Task: estimate the LAK on r2SCAN geometries result for a Ga atom (bonded to 4 O; 3.48 Å from the defect) at interstitial H (charge +1; as a hydroxyl; nearest metals Zn at 2.4 Å, Ga at 2.5 Å, Zn at 2.7 Å, Zn at 3.3 Å and Zn at 3.3 Å) in amorphous InGaZnO4 of low density (4.75 g/cm³) (remark: such values missed their lab check; a learned potential made the glass; includes a lasting rearrangement of the glass).
Answer: nuclear quadrupole coupling constant C_Q of ⁷¹Ga -22.9 MHz